crystal & space group & case & theory & remark & result \\
\hline
Al(C$_2$H$_5$) + H → Al + C$_2$H$_6$ (all species adsorbed on Al-terminated RuAl(100)) & - & - & harmonic transition-state theory on r2SCAN+rVV10//rev-vdW-DF2 & the same calculation in rev-vdW-DF2 missed its lab check on barriers & 300 °C reverse rate constant per site at unit coverages, log10(k/s⁻¹) -1.8 \\
CO$_2$* on Ni(111) & - & - & detailed balance with unit sticking on optB88-vdW//rev-vdW-DF2 & the same calculation in rev-vdW-DF2 missed its lab check on binding energies & log10 of the thermal desorption rate constant k$_{des}$ in s⁻¹ at 200 °C 11.9; log10 of the thermal desorption rate constant k$_{des}$ in s⁻¹ at 300 °C 12.1; log10 of the thermal desorption rate constant k$_{des}$ in s⁻¹ at 400 °C 12.3 \\
free pair of neutral scandium and bromine atoms & - & lowest electronic state found, head-on collision, by centre-of-mass energy & scalar-relativistic PBE0 & not checked against measurements & apsis of the collision at 1000 eV 0.543 Å; apsis of the collision at 3000 eV 0.3765 Å \\
Ga1 N1 & P6$_3$mc, No. 186 & ordered substitutional alloy with Al occupying 1/4 of the Ga sites, wurtzite structure, neutral Ga3AlN4 cell of symmetry P3m1, Al fills whole (0001) planes, in tension along [0001], other stresses relaxed & r2SCAN meta-GGA & - & volume strain ε$_V$ in tension at ε = 14% 11.2 %; volume strain ε$_V$ in tension at ε = 14.5% 11.7 %; volume strain ε$_V$ in tension at ε = 15% 12.2 %; volume strain ε$_V$ in tension at ε = 15.6% 13.0 %; volume strain ε$_V$ in tension at ε = 16.2% 13.7 %; volume strain ε$_V$ in tension at ε = 17.5% 15.3 % \\
wz-GaN with a cation-site Sc concentration of 16.7% & - & stress-free, one quasi-random Ga40Sc8N48 cell, single domain & r2SCAN+rVV10 & not checked against measurements & piezoelectric tensor element e33 1.21 C/m2; piezoelectric tensor element e31 -0.50 C/m2; piezoelectric tensor element e15 -0.29 C/m2; piezoelectric modulus e$_{31}$,f of a laterally clamped film -0.95 C/m2 \\
La1 Si2 & I4$_1$/amd, No. 141 & silicon vacancy (V$_\text{Si}$) & DFT (PBEsol) & the same calculation in r2SCAN missed its lab check on diffusion in compounds & effective energy of formation of the defect at 300 °C, stoichiometric crystal 1.03 eV \\
clean CoSi$_2$(111) with the surface stacking sequence Si/Co/Si & - & surface Si atom (bonded to 3 Co and 2 Si, and to Cl of the adsorbate; level with the adsorbate-free surface's top heavy atom; one of 2 alike) beside reacted SiCl4 (split into Cl2Si (on Co) and 2 × Cl (on Co and Si)), coverage 0.91 per nm² & r2SCAN on r2SCAN+rVV10 geometries & other products may be lower & ground-state q$_{Bader}$(Si) 0.92 e; Bader charge of Si with the core hole (hole charge included) -0.07 e \\
La4B4Cl5 & C2/m & r2SCAN structure, axes b < c < a & HSE06 hybrid DFT & - & average carrier speed at the Fermi level 8.77 ×10⁵ m/s \\